First-principles data

Task: estimate the GGA-PBE result for ordered ZnSe₀.₅Te₀.₅ (Pm) (remark: doubtful: it includes the strain energy of another functional's geometry).
Answer: E_rel (reference: Pm ordering, 56% unlike pairs) 4.723 meV per atom